Within r²SCAN, MnScO4 in I41/a is found to have a net magnetic moment of 0.00 μB/atom.

Ba2GeO6Zr in Fm-3m, No. 225 was studied in HSE, where its net magnetic moment equals 0.00 μB/atom.

Within r²SCAN, Zr6O in C2/m is found to have a net magnetic moment of 0.00 μB/atom.

Within r2SCANh, As2HgO6 in P-31m, No. 162 is found to have a net magnetic moment of 0.00 μB/atom.